With r2SCAN with HSE06 band edges, we obtain for an Al_{Ge} center in type-II clathrate germanium (site 96g at 0.07 0.07 0.37) a number of unpaired electrons in the 0 charge state of 1 and a number of unpaired electrons in the -1 charge state of 0.00. Calculations on a Ti_{Nb} center in sulvanite copper niobium sulfide (space group P4̄3m) with r2SCAN with HSE06 band edges yield a number of unpaired electrons in the 0 charge state of 1 and a number of unpaired electrons in the -1 charge state of 0.00. Calculations on interstitial F in LiAuF4 (space group C2/c) with r2SCAN with HSE06 band edges yield a number of unpaired electrons in the +1 charge state of 0.00, a number of unpaired electrons in the 0 charge state of 1 and a number of unpaired electrons in the -1 charge state of 0.00. With r2SCAN with HSE06 band edges, we obtain for H vacancy in LiCa7Ge3H3 (space group Pnma) (site 4c at 0.25 0.25 0.04) a number of unpaired electrons in the +1 charge state of 0.00, a number of unpaired electrons in the 0 charge state of 1 and a number of unpaired electrons in the -1 charge state of 0.00. Calculations on a S_{P} center in Ba2 Ge1 P2 (space group P2₁/c) (site 4e at 0.24 0.6 0.66) with r2SCAN+rVV10 with HSE06 band edges yield a number of unpaired electrons in the +1 charge state of 0.00, a number of unpaired electrons in the 0 charge state of 1 and a number of unpaired electrons in the -1 charge state of 0.00. Calculations on a V_{Se} center in Cd1 Cs2 Se8 Sn3 (space group P2₁2₁2₁) (site 4a at 0.03 0.87 0.46) with r2SCAN+rVV10 with HSE06 band edges (remark: further charges may be stable) yield a number of unpaired electrons in the +2 charge state of 0.00, a number of unpaired electrons in the +1 charge state of 1 and a number of unpaired electrons in the 0 charge state of 0.00. Calculations on a Se_{Cd} center in Cd3 S2 Se1 (space group Fdd2) (site 16b at 0.01 0.08 0.5) with r2SCAN+rVV10 with HSE06 band edges yield a number of unpaired electrons in the +2 charge state of 0.00, a number of unpaired electrons in the +1 charge state of 1, a number of unpaired electrons in the 0 charge state of 0.00, a number of unpaired electrons in the -1 charge state of 1 and a number of unpaired electrons in the -2 charge state of 0.00. With r2SCAN with HSE06 band edges, we obtain for a Co_{Mo} center in Mo1 O6 Te1 (space group R3̄) (remark: further charges may be stable) a number of unpaired electrons in the -1 charge state of 2 and a number of unpaired electrons in the -2 charge state of 1.